Calculated properties

Within PBE, CsRuAs in P4/nmm, tetragonal is found to have a computed band gap E_g of 0.0 eV.
Within r²SCAN, CsK3F4 in Pm-3m is found to have an E_form of -2.9 eV per atom.